We ran PBEsol on orthorhombic Zr2AuGa [Pmm2] (remark: without LO-TO splitting) and found that its highest Γ-point phonon frequency is 212 cm^-1.